First-principles data

With r²SCAN, we obtain for the C-for-O substitution in a metal-insulator-metal structure (W(001) electrodes, orthorhombic Hf0.5Zr0.5O2) (in the electrode's outer plane at interface 1, at a site bonded to 2 Hf + 1 W, 7.5×10¹³ per cm²) (remark: one site in one model; the defect moves or rebonds away from this site) a nearest-neighbor distance of the C atom, to W of 2.13 Å and a q_B(C), the net Bader charge of -1.78 e.